DFT results

Crystal	Space group	Theory	Result
half-Heusler HfIrSb	-	DFT (r2SCAN)	maximum longitudinal piezoelectric stress coefficient 0.21 C/m²; maximum d33 over all directions 1.3 pC/N; maximum shear piezoelectric coefficient d 2.2 pC/N; absolute value of the hydrostatic piezoelectric modulus dh 0.0 pC/N; largest longitudinal piezoelectric voltage constant 7.2 mV m/N; maximum thickness-mode electromechanical coupling coefficient k_t² 0.1 %
CaHPO4	P1	DFT (r2SCAN)	maximum longitudinal piezoelectric stress coefficient 0.37 C/m²; maximum d33 over all directions 2.8 pC/N; maximum shear piezoelectric coefficient d 4.8 pC/N; absolute value of the hydrostatic piezoelectric modulus dh 2.1 pC/N; largest longitudinal piezoelectric voltage constant 37.6 mV m/N; maximum thickness-mode electromechanical coupling coefficient k_t² 1.2 %
In3ZrF7	P1, triclinic	r2SCAN+rVV10 and r2SCAN	maximum longitudinal piezoelectric stress coefficient 1.20 C/m²; absolute value of the hydrostatic piezoelectric modulus dh 27.8 pC/N; largest longitudinal piezoelectric voltage constant 127 mV m/N; maximum thickness-mode electromechanical coupling coefficient k_t² 10.4 %; largest thin-film piezoelectric coefficient e31,f 1.24 C/m²; (e31,f²/ε)_max 4.7 GPa
ordered Hg0.25Zn0.75S	Pmn21, orthorhombic	DFT (r2SCAN)	maximum longitudinal piezoelectric stress coefficient 0.29 C/m²; maximum d33 over all directions 3.7 pC/N; maximum shear piezoelectric coefficient d 7.2 pC/N; absolute value of the hydrostatic piezoelectric modulus dh 1.0 pC/N; largest longitudinal piezoelectric voltage constant 37.7 mV m/N; maximum thickness-mode electromechanical coupling coefficient k_t² 0.6 %
FeVSbO6	P42nm, tetragonal	r2SCAN+U and HSE06	maximum longitudinal piezoelectric stress coefficient 0.35 C/m²; maximum d33 over all directions 0.7 pC/N; maximum shear piezoelectric coefficient d 0.4 pC/N; absolute value of the hydrostatic piezoelectric modulus dh 1.0 pC/N; largest longitudinal piezoelectric voltage constant 3.8 mV m/N; maximum thickness-mode electromechanical coupling coefficient k_t² 0.2 %
Sn2ClF3	P213, cubic	DFT (r2SCAN)	maximum longitudinal piezoelectric stress coefficient 0.45 C/m²; maximum d33 over all directions 21.7 pC/N; maximum shear piezoelectric coefficient d 37.5 pC/N; absolute value of the hydrostatic piezoelectric modulus dh 0.0 pC/N; largest longitudinal piezoelectric voltage constant 71.7 mV m/N; maximum thickness-mode electromechanical coupling coefficient k_t² 2.0 %
BeZnGe2As4	I-4, tetragonal	DFT (r2SCAN)	maximum longitudinal piezoelectric stress coefficient 0.16 C/m²; maximum d33 over all directions 1.2 pC/N; maximum shear piezoelectric coefficient d 2.4 pC/N; absolute value of the hydrostatic piezoelectric modulus dh 0.0 pC/N; largest longitudinal piezoelectric voltage constant 10.4 mV m/N; maximum thickness-mode electromechanical coupling coefficient k_t² 0.1 %
Na(CH4ON2)Cl·H2O	C2, monoclinic	r2SCAN+rVV10 and r2SCAN	maximum longitudinal piezoelectric stress coefficient 0.08 C/m²; maximum thickness-mode electromechanical coupling coefficient k_t² 0.5 %; largest thin-film piezoelectric coefficient e31,f 0.12 C/m²; (e31,f²/ε)_max 0.34 GPa
SrCo2V2O8	I41cd	r2SCAN+U and HSE06	maximum longitudinal piezoelectric stress coefficient 0.61 C/m²; maximum d33 over all directions 4.3 pC/N; maximum shear piezoelectric coefficient d 6.7 pC/N; absolute value of the hydrostatic piezoelectric modulus dh 4.2 pC/N; largest longitudinal piezoelectric voltage constant 36.7 mV m/N; maximum thickness-mode electromechanical coupling coefficient k_t² 2.2 %
CaZnOSe	P63mc	DFT (r2SCAN)	maximum longitudinal piezoelectric stress coefficient 0.60 C/m²; maximum d33 over all directions 7.8 pC/N; maximum shear piezoelectric coefficient d 16.9 pC/N; absolute value of the hydrostatic piezoelectric modulus dh 2.9 pC/N; largest longitudinal piezoelectric voltage constant 71.2 mV m/N; maximum thickness-mode electromechanical coupling coefficient k_t² 3.1 %
CaWON2	P1, triclinic	DFT (r2SCAN)	maximum longitudinal piezoelectric stress coefficient 5.60 C/m²; maximum d33 over all directions 35.0 pC/N; maximum shear piezoelectric coefficient d 52.4 pC/N; absolute value of the hydrostatic piezoelectric modulus dh 26.1 pC/N; largest longitudinal piezoelectric voltage constant 70.3 mV m/N; maximum thickness-mode electromechanical coupling coefficient k_t² 27.0 %
Sr4LaO(BO3)3	Cm, monoclinic	DFT (r2SCAN)	maximum longitudinal piezoelectric stress coefficient 0.60 C/m²; maximum d33 over all directions 7.3 pC/N; maximum shear piezoelectric coefficient d 14.0 pC/N; absolute value of the hydrostatic piezoelectric modulus dh 2.0 pC/N; largest longitudinal piezoelectric voltage constant 72.0 mV m/N; maximum thickness-mode electromechanical coupling coefficient k_t² 2.6 %
Cu5Sc5O13	P1, triclinic	PBEsol+U	maximum longitudinal piezoelectric stress coefficient 1.86 C/m²; maximum d33 over all directions 10.6 pC/N; maximum shear piezoelectric coefficient d 17.3 pC/N; absolute value of the hydrostatic piezoelectric modulus dh 8.2 pC/N; largest longitudinal piezoelectric voltage constant 35.0 mV m/N; maximum thickness-mode electromechanical coupling coefficient k_t² 5.1 %
Sr3Lu4O9	R3, rhombohedral	DFT (r2SCAN)	maximum longitudinal piezoelectric stress coefficient 0.78 C/m²; maximum d33 over all directions 3.5 pC/N; maximum shear piezoelectric coefficient d 4.3 pC/N; absolute value of the hydrostatic piezoelectric modulus dh 2.2 pC/N; largest longitudinal piezoelectric voltage constant 18.8 mV m/N; maximum thickness-mode electromechanical coupling coefficient k_t² 1.3 %
double perovskite NaGdMgWO6	-	r2SCAN and HSE06	maximum longitudinal piezoelectric stress coefficient 0.75 C/m²; maximum d33 over all directions 3.3 pC/N; maximum shear piezoelectric coefficient d 6.4 pC/N; absolute value of the hydrostatic piezoelectric modulus dh 3.9 pC/N; largest longitudinal piezoelectric voltage constant 23.5 mV m/N; maximum thickness-mode electromechanical coupling coefficient k_t² 1.6 %
GdPtSb	F-43m	r2SCAN and HSE06	maximum longitudinal piezoelectric stress coefficient 0.35 C/m²; maximum d33 over all directions 3.8 pC/N; maximum shear piezoelectric coefficient d 6.5 pC/N; absolute value of the hydrostatic piezoelectric modulus dh 0.0 pC/N; largest longitudinal piezoelectric voltage constant 24.1 mV m/N; maximum thickness-mode electromechanical coupling coefficient k_t² 0.5 %
Ag2SiTe3	Cc	r2SCAN+rVV10 and r2SCAN	maximum longitudinal piezoelectric stress coefficient 0.24 C/m²; largest thin-film piezoelectric coefficient e31,f 0.35 C/m²; (e31,f²/ε)_max 1.2 GPa
gamma-LiAlSiO4	-	DFT (r2SCAN)	maximum longitudinal piezoelectric stress coefficient 0.21 C/m²; maximum d33 over all directions 2.1 pC/N; maximum shear piezoelectric coefficient d 4.0 pC/N; absolute value of the hydrostatic piezoelectric modulus dh 0.8 pC/N; largest longitudinal piezoelectric voltage constant 45.1 mV m/N; maximum thickness-mode electromechanical coupling coefficient k_t² 0.7 %
minyulite (KAl2(PO4)2F·4H2O)	-	r2SCAN+rVV10 and r2SCAN	maximum longitudinal piezoelectric stress coefficient 0.80 C/m²; maximum d33 over all directions 9.3 pC/N; maximum shear piezoelectric coefficient d 20.8 pC/N; absolute value of the hydrostatic piezoelectric modulus dh 7.2 pC/N; largest longitudinal piezoelectric voltage constant 167 mV m/N; maximum thickness-mode electromechanical coupling coefficient k_t² 11.5 %
ZnMnSe2	P3m1, trigonal	r2SCAN and PBEsol+U	maximum longitudinal piezoelectric stress coefficient 0.12 C/m²; maximum d33 over all directions 2.9 pC/N; maximum shear piezoelectric coefficient d 5.2 pC/N; absolute value of the hydrostatic piezoelectric modulus dh 0.5 pC/N; largest longitudinal piezoelectric voltage constant 34.2 mV m/N; maximum thickness-mode electromechanical coupling coefficient k_t² 0.2 %
Ag2InAlSe4	I-4, tetragonal	r2SCAN+rVV10 and r2SCAN	maximum longitudinal piezoelectric stress coefficient 0.31 C/m²; maximum d33 over all directions 9.2 pC/N; maximum shear piezoelectric coefficient d 20.4 pC/N; absolute value of the hydrostatic piezoelectric modulus dh 0.0 pC/N; largest longitudinal piezoelectric voltage constant 103 mV m/N; maximum thickness-mode electromechanical coupling coefficient k_t² 1.4 %
Ag2GeTe2Se	Cmc21, orthorhombic	r2SCAN+rVV10 and r2SCAN	maximum longitudinal piezoelectric stress coefficient 0.26 C/m²; maximum d33 over all directions 3.9 pC/N; maximum shear piezoelectric coefficient d 8.6 pC/N; absolute value of the hydrostatic piezoelectric modulus dh 3.2 pC/N; largest longitudinal piezoelectric voltage constant 23.8 mV m/N; maximum thickness-mode electromechanical coupling coefficient k_t² 0.6 %
RhAsS	Pca21, orthorhombic	DFT (r2SCAN)	maximum longitudinal piezoelectric stress coefficient 0.16 C/m²; maximum d33 over all directions 0.9 pC/N; maximum shear piezoelectric coefficient d 1.9 pC/N; absolute value of the hydrostatic piezoelectric modulus dh 0.1 pC/N; largest longitudinal piezoelectric voltage constant 5.2 mV m/N; maximum thickness-mode electromechanical coupling coefficient k_t² 0.1 %
RuAsO4	I41md, tetragonal	PBEsol+U	maximum longitudinal piezoelectric stress coefficient 0.11 C/m²; maximum d33 over all directions 0.5 pC/N; maximum shear piezoelectric coefficient d 1.2 pC/N; absolute value of the hydrostatic piezoelectric modulus dh 0.1 pC/N; largest longitudinal piezoelectric voltage constant 2.7 mV m/N; maximum thickness-mode electromechanical coupling coefficient k_t² 0.0 %
KCd(NO2)3	R3, rhombohedral	DFT (r2SCAN)	maximum longitudinal piezoelectric stress coefficient 0.29 C/m²; maximum d33 over all directions 12.4 pC/N; maximum shear piezoelectric coefficient d 25.2 pC/N; absolute value of the hydrostatic piezoelectric modulus dh 3.4 pC/N; largest longitudinal piezoelectric voltage constant 168 mV m/N; maximum thickness-mode electromechanical coupling coefficient k_t² 2.3 %
C8H4O4Sn	C2	r2SCAN+rVV10 and r2SCAN	maximum longitudinal piezoelectric stress coefficient 0.22 C/m²; maximum d33 over all directions 12.1 pC/N; largest longitudinal piezoelectric voltage constant 239 mV m/N; maximum thickness-mode electromechanical coupling coefficient k_t² 2.8 %; largest thickness-shear coupling k² 3.9 %; largest thin-film piezoelectric coefficient e31,f 0.19 C/m²
FeRhNbO6	P42nm	PBEsol+U	maximum longitudinal piezoelectric stress coefficient 1.27 C/m²; maximum d33 over all directions 5.5 pC/N; maximum shear piezoelectric coefficient d 12.4 pC/N; absolute value of the hydrostatic piezoelectric modulus dh 3.8 pC/N; largest longitudinal piezoelectric voltage constant 10.9 mV m/N; maximum thickness-mode electromechanical coupling coefficient k_t² 1.0 %
La3MnGa5O14	P321	r2SCAN+U and HSE06	maximum longitudinal piezoelectric stress coefficient 0.36 C/m²; maximum d33 over all directions 4.1 pC/N; maximum shear piezoelectric coefficient d 8.2 pC/N; absolute value of the hydrostatic piezoelectric modulus dh 0.0 pC/N; largest longitudinal piezoelectric voltage constant 25.3 mV m/N; maximum thickness-mode electromechanical coupling coefficient k_t² 0.4 %
ZnFeSn2O6	P1	r2SCAN+U and HSE06	maximum longitudinal piezoelectric stress coefficient 0.79 C/m²; maximum d33 over all directions 12.9 pC/N; maximum shear piezoelectric coefficient d 22.5 pC/N; absolute value of the hydrostatic piezoelectric modulus dh 3.6 pC/N; largest longitudinal piezoelectric voltage constant 95.7 mV m/N; maximum thickness-mode electromechanical coupling coefficient k_t² 2.6 %
BeZnSi2As4	I-4, tetragonal	DFT (r2SCAN)	maximum longitudinal piezoelectric stress coefficient 0.16 C/m²; maximum d33 over all directions 1.1 pC/N; maximum shear piezoelectric coefficient d 2.2 pC/N; absolute value of the hydrostatic piezoelectric modulus dh 0.0 pC/N; largest longitudinal piezoelectric voltage constant 11.2 mV m/N; maximum thickness-mode electromechanical coupling coefficient k_t² 0.1 %
BiAlTeCl4	I-4	r2SCAN+rVV10 and r2SCAN	maximum longitudinal piezoelectric stress coefficient 0.04 C/m²; maximum d33 over all directions 1.9 pC/N; absolute value of the hydrostatic piezoelectric modulus dh 0.0 pC/N; largest longitudinal piezoelectric voltage constant 23.6 mV m/N; maximum thickness-mode electromechanical coupling coefficient k_t² 0.1 %; largest thickness-shear coupling k² 0.4 %
Sr2Zn2O2SeS	P3m1, trigonal	DFT (r2SCAN)	maximum longitudinal piezoelectric stress coefficient 0.47 C/m²; maximum d33 over all directions 7.3 pC/N; maximum shear piezoelectric coefficient d 12.5 pC/N; absolute value of the hydrostatic piezoelectric modulus dh 1.3 pC/N; largest longitudinal piezoelectric voltage constant 83.3 mV m/N; maximum thickness-mode electromechanical coupling coefficient k_t² 2.1 %